DFT results

| Compound | Symmetry | System | Method | Remark | Result |
|---|---|---|---|---|---|
| Pt4NiAu | P4/mmm | - | r2SCAN+rVV10 | - | electronic DOS in a window of about ±0.2 eV centered on the Fermi energy 0.791 states/eV per atom; maximum atom-resolved spin moment 1.076 μB |
| Fe5Al4Si | P4/mmm | neutral Si vacancy, 40-atom cell, from the pure elements | GGA-PBEsol | doubtful | defect formation energy 3.75 eV |
| TaSn | - | (001) surface slab, about 11 Å thick | GGA-PBEsol | - | calculated Eg 0.00 eV |
| CaZr5N6 | - | (010) surface slab, about 15 Å thick ({110} on the underlying cubic axes), with O for the outermost N | HSE06 hybrid DFT | - | calculated Eg 0.00 eV |
| BaFeP | P4/nmm | (100) surface, 11.4 Å film | HSE06 hybrid DFT | - | electronic DOS in a window of about ±0.2 eV centered on the Fermi energy 0.629 states/eV per atom |
| CrRhNi6 | P-6m2 | Au substituting for Ni (site 1 of 2), 1 in 18 | PBEsol+DMFT | - | largest lasting magnetic moment of any d shell in the paramagnetic regime 3.273 μB; largest instantaneous d-shell magnetic moment 3.596 μB |
| MgSn7O8 | Amm2 | - | HSE06+D3(BJ) | - | calculated smallest valence-to-conduction band gap at the same k-point 2.455 eV; hole eff. mass (directional harmonic avg.) 2.881 m_0 |
| ScHfPd6 | P4/mmm | - | r2SCAN meta-GGA | - | unit cell dimension a 3.972 Å; lattice constant c 7.967 Å |
| Ta2NbO6 | P42/mnm | neutral Ta vacancy (V_Ta), 36-atom cell | r2SCAN meta-GGA | - | electronic DOS in a window of about ±0.4 eV centered on the Fermi energy 0.233 states/eV per atom |
| Y3IrAu2In3 | P-62m | - | SevenNet-0 (machine-learned potential) | - | polycrystalline shear modulus in the Voigt-Reuss-Hill approximation 7.60 GPa; modulus of elasticity (Hill average) 22.13 GPa; second-order elastic constant C11 97.61 GPa; second-order elastic constant C12 75.06 GPa; second-order elastic constant C13 84.19 GPa; second-order elastic constant C33 84.36 GPa |
| ScTi3Co4Ni4 | Cm | - | r2SCAN meta-GGA | doubtful | magnetic moment per atom 0.28 μB per atom |
| Ca2TiIr3 | P63/mmc | neutral Ti vacancy (V_Ti), 36-atom cell, from the pure elements | r2SCAN+SOC | doubtful: it includes the strain energy of another functional's geometry | defect formation energy 3.34 eV |